compound; case; functional; remark; ⁷¹Ga quadrupole coupling constant (C_Q) [MHz]; quadrupole asymmetry parameter η
amorphous form of InGaZnO4; "Ga atom (bonded to 4 O; 3.89 Å from the defect) at interstitial H (charge +1; as a hydroxyl; nearest metals Zn at 2.3 Å, Zn at 2.3 Å, Zn at 2.5 Å, In at 2.6 Å and Ga at 2.9 Å)"; r²SCAN; "such values missed their lab check; a learned potential made the glass"; 14.6; 0.58